With HSE06@PBE, we obtain for the AlBN2(010) surface (Pmc21) (t_film = 10.0 Å) an ionisation energy of 6.13 eV.